Computed values

| crystal | case | theory | remark | result |
|---|---|---|---|---|
| the gas-phase ligand exchange Rh(hfac)(CO)2 + SiH2I2 → RhI(CO)2 + SiH2IOC(CF3)(CHC(CF3)(O)) | hfac: hexafluoroacetylacetonate | PW6B95-D3(BJ)//ωB97X-D3(BJ) | not checked against measurements; the saddle lies below the separated products | activation enthalpy ΔH‡ at 298 K for the singlet pathway from isolated reactants 58.8 kJ mol⁻¹ |
| vapor-phase ligand metathesis of Ti(CH₃)Cl₃ with SiH₂Cl₂ giving TiH(CH₃)Cl₂ and SiHCl₃ | - | PBE0-D3(BJ)//ωB97X-D3(BJ) | not checked against measurements | activation enthalpy ΔH‡ at 298 K for the singlet pathway from isolated reactants 105.3 kJ mol⁻¹ |
| vapor-phase ligand metathesis of WO₂Cl₂ with SiH₂Cl₂ giving WH(O)₂Cl and SiHCl₃ | - | PW6B95-D3(BJ)//ωB97X-D3(BJ) | not checked against measurements | activation enthalpy ΔH‡ at 298 K for the singlet pathway from isolated reactants 96.4 kJ mol⁻¹ |
| RhH(CO)₃ + HBr → RhH₂Br(CO)₃ (gas phase, oxidative addition) | - | ωB97M-V//ωB97X-D3(BJ) | this method missed its lab check on activation energies | activation enthalpy ΔH‡ at 298 K for the singlet pathway from isolated reactants 14.6 kJ mol⁻¹ |
| gas-phase reaction As(iPr)3 → AsH(iPr)2 + propene | - | r2SCAN-D4//PBE0-D3(BJ) | not checked against measurements | enthalpy of activation at 298 K (one step) 232.2 kJ mol⁻¹ |
| protonolysis reaction TaH₂(CH₃)Cl₂(g) + H₂(g) → TaH₃Cl₂(g) + CH₄(g) | - | ωB97M-V//ωB97X-D3(BJ) | this method missed its lab check on activation energies | activation enthalpy ΔH‡ at 298 K for the singlet pathway from isolated reactants 68.7 kJ mol⁻¹ |
| gas-phase protolysis Pt(CH3)2(cod) + CH3CH2OH → Pt(CH3CH2O)(CH3)(cod) + CH4 | cod: 1,5-cyclooctadiene | PBE0-D3(BJ)//ωB97X-D3(BJ) | the same calculation in ωB97M-V missed its lab check on activation energies | activation enthalpy ΔH‡ at 298 K for the singlet pathway from isolated reactants 112.7 kJ mol⁻¹ |
| vapor-phase ligand metathesis of GaF₃ with SiCl(CH₃)₃ giving GaClF₂ and SiF(CH₃)₃ | - | ωB97M-V//ωB97X-D3(BJ) | not checked against measurements | activation enthalpy ΔH‡ at 298 K for the singlet pathway from isolated reactants -36.3 kJ mol⁻¹ |
| protonolysis reaction SiI(OCH₃)₃(g) + HI(g) → SiI₂(OCH₃)₂(g) + CH₃OH(g) | - | r2SCAN-D4//ωB97X-D3(BJ) | the same calculation in ωB97M-V missed its lab check on activation energies | activation enthalpy ΔH‡ at 298 K for the singlet pathway from isolated reactants 76.7 kJ mol⁻¹ |
| gas-phase reaction MoH2Cp2 + Si(OOH)(OSiH3)3 → MoH(OOSi(OSiH3)3)Cp2 + H2 | second reactant: a molecular model of a hydroperoxide; surface modeled: silica | ωB97M-V//ωB97X-D3(BJ) | not checked against measurements; another of the model's groups binds in the highest saddle, which may lie too low | activation enthalpy ΔH‡ at 298 K for the singlet pathway from isolated reactants 122.2 kJ mol⁻¹ |
| gas-phase silylation MoCp2Cl2 + SiH4 → Mo(SiH3)CpCl2 + CpH | - | ωB97M-V//ωB97X-D3(BJ) | not checked against measurements; part of the path wasn't followed, so the barrier may be higher | activation enthalpy ΔH‡ at 298 K for the singlet pathway from isolated reactants 199.2 kJ mol⁻¹ |
| the gas-phase protolysis Ti(CH3)Cl3 + HCOOH → Ti(HCOO)Cl3 + CH4 | - | PW6B95-D3(BJ)//ωB97X-D3(BJ) | the same calculation in ωB97M-V missed its lab check on activation energies | activation enthalpy ΔH‡ at 298 K for the singlet pathway from isolated reactants 25.4 kJ mol⁻¹ |